Calculated properties

| crystal | system | method | remark | ²⁹Si isotropic hyperfine coupling constant [MHz] | ²⁹Si anisotropic HFCC A_aniso (A∥ = A_iso + 2A_aniso) [MHz] |
|---|---|---|---|---|---|
| beta-SiC | silicon-site zinc, 3C polytype, charge 0, spin 1, about C3v symmetry, nucleus: Si with 4 C at 1.84 to 1.90 Å, 3.74 Å from the atom with the most spin, mean of 3 alike | PBEsol on HSE06 geometries | the isotropic part lacks core polarization | -1.10 | -0.75 |